a 2-atom Sn cluster on Mo(110), lowest form found, unreacted with the surface by PBEsol (remark: the same calculation in r2SCAN+rVV10 missed its lab check) => average adatom–adatom binding energy per atom of the cluster, isolated-adatom reference (positive = attractive) 0.11 eV, energy cost of splitting off one atom as an isolated adatom 0.21 eV
Th at the CSL interface of Ir(111) with two graphene layers, solute coverage of one atom per 0.83 nm², surface unit cells matched 13:16, relative rotation 13.9°, -0.5% and -0.5% strain on graphene by rev-vdW-DF2 (remark: not checked against measurements; an idealized interface, with no sites tried inside the graphene) => ΔE_seg for the most stable segregation site, bulk Ir substitutional reference (negative = attractive) -4.53 eV
quartz (SiO2) [P3_221, no. 154], complex formed by an interstitial H atom and an interstitial F atom, lowest-energy structure taken separately for each charge by HSE06 (remark: one charge would lose its carrier to a band; not checked against measurements) => ε(+1/0) − E_v -0.04 eV, dε(+1/0)/dP, referenced to the VBM 142 meV/GPa, pressure coefficient of the depth of the (+1/0) charge transition level below the conduction band edge -37 meV/GPa
amorphous oxide with a metal composition of In:Ga:Zn = 1:3:6, O atom (bonded to 1 Ga and 2 Zn; 3.05 Å from the defect) at an O vacancy (charge +2; the missing O was bonded to 1 Ga and 3 Zn; nearest metals Zn at 1.9 Å, Zn at 2.4 Å, Ga at 2.8 Å, Zn at 3.0 Å and Zn at 3.1 Å) by HSE06 on r²SCAN geometries (remark: such values missed their lab check; a learned potential made the glass) => ¹⁷O NMR quadrupolar coupling parameter C_Q 6.19 MHz
bare amorphous InGaZnO4, surface Zn atom (bonded to 3 O, and to F of the adsorbate; 1.7 Å below the adsorbate-free surface's top heavy atom) beside intact adsorbed SiF4, coverage 0.86 per nm² by HSE06 ΔSCF on r²SCAN+rVV10 geometries (remark: its lab check passed, but had no case like this; one small patch, and a learned potential made the glass) => Zn 2p3/2 chemical shift referenced to the substrate's own Zn 2p3/2 line 0.89 eV
neutral H-loss channel leading to the loose ion–neutral complex [AlH2·THF]⁻ in gas-phase DEA to AlH3·THF, thf: tetrahydrofuran by CCSD(T)//ωB97X-D3(BJ) (remark: not checked against measurements) => thermochemical threshold at 0 K 3.29 eV
gaseous MoCl(OMe), name: chloro(methoxo)molybdenum by CCSD(T)//ωB97X-D3(BJ) (remark: not checked against measurements) => vertical IP 7.91 eV, adiabatic IE 7.35 eV, vertical electron affinity (VEA) 0.95 eV, electron affinity (adiabatic) 1.49 eV, anion vertical electron detachment energy (VEDE) 1.99 eV
F-43m phase of GaAs with Cd-for-Ga substitution at 6.25% of the Ga positions (doping level 1.4×10²¹ cm⁻³), periodically repeated neutral dopants, lattice constants fixed at the undoped r2SCAN values, no SOC by TASK on r²SCAN geometries (remark: not checked against measurements) => computed forbidden energy gap of the dopant-free host 1.537 eV